Computed values

crystal  symmetry  method  B0 [GPa]  measured
trigonal Nd₆CO₇  P312, no. 149  r²SCAN  107  -
YBiS3  Pnma  r2SCAN+rVV10  60  -
orthorhombic SrLiSb  Pnma, no. 62  r²SCAN  36  -
tetragonal Au₂Zr₂Sc  I4/mmm, no. 139  r²SCAN  121  -
AgMoO3  R-3c  r²SCAN  191  -
trigonal Zr₂RhTe₆  P-3m1, no. 164  r²SCAN  25  -
tetragonal CsSi  P4₂/nmc, no. 137  r2SCAN+rVV10  16  -
tetragonal Be₅Sb₂Te₄  I4₁/amd, no. 141  r²SCAN  58  -
MoFe4Ge4  I4/m  r²SCAN  76  -
Mo4NiGe3  I4/mcm  r²SCAN  225  -
monoclinic Mg₂C₃  C2/m, no. 12  r²SCAN  117  bulk modulus 103 GPa (β, monoclinic)
CsHf2N3  R-3m  r²SCAN  135  -
cubic SnIn₃Pt₂  Pn-3m, no. 224  r²SCAN  110  -
monoclinic V₄CsO₁₀  C2/m, no. 12  r²SCAN  66  -
cubic Zn₁₄Cu₃Zr₃  Im-3, no. 204  r²SCAN  108  -
CsHfReN4  R-3m  r2SCAN+rVV10  49  -